GW (G₀W₀@HSE06) run on Ag2SnSe2S in Cmc21 finished: calculated bandgap energy = 1.2 eV
r2SCAN run on ReOs3 in P63/mmc finished: Vzz(Os) = -8.36 ×10²¹ V/m², ηQ(Os) = 0.35
r2SCAN+rVV10 run on CuHgSe2Tl in P2/c finished: Vzz(Hg) = -16.5 ×10²¹ V/m², ηQ(Hg) = 0.58, absolute value of eQV_zz/h at the mercury nucleus = 154 MHz, highest nuclear quadrupole resonance frequency of mercury = 81.2 MHz
r2SCAN with HSE06 band edges run on tetragonal perovskite HfO3Sr, hafnium-on-strontium antisite (remark: The perfect crystal gains by a distortion that a defect or a carrier set off in another calculation, so it is probably unstable at 0 K, and these numbers are for the undistorted form) finished: trap depth Ec − Et (2−/−) = 0.24 eV
r2SCAN run on Al2Ca5N4 in Cmce finished: magnetic moment = 0.0 μB per atom
r2SCAN + spin-orbit coupling run on CoCu3Ga4Y2 in P-4m2 finished: MCA constant = -0.040 MJ/m³, E_MAE = -0.042 meV per magnetic atom
r2SCAN+rVV10 run on TiN (001)/LaInO3 (001) interface (remark: this method failed its lab check) finished: Young contact angle θY = 72 deg
r2SCAN with HSE06 band edges run on beta-MgMoO4 in C2/m, magnesium-site iron, site 4i at 0.2 0 0.36, in the growth that favours it most finished: formation energy at the VBM for charge state +3 = -3.05 eV, formation energy at the VBM for charge state 0 = 0.32 eV